DFT results

With HSE06 on r²SCAN geometries, we obtain for an In atom (bonded to 5 O at 2.02 to 2.24 Å) in low-density amorphous InGaZnO4 (5.24 g/cm³) (defect-free, quenched sample 3) (remark: such values missed their lab check, which had only other elements; a learned potential made the glass) a ¹¹⁵In NMR quadrupolar coupling parameter C_Q of -208 MHz.